DFT results

Cd₂Br₃Cl₃ (space group C2, No. 5) was studied in WC (remark: doubtful: it includes the strain energy of another functional's geometry), where its energy of mixing from CdBr3 and CdCl3 in the C2 structure equals -14.74 meV/atom.